First-principles data

crystal, case, theory, remark, electron affinity (adiabatic) [eV]
gaseous SiHF2Cl, name: chlorodifluorosilane, CCSD(T)//ωB97X-D3(BJ), the ion is at best metastable, -0.26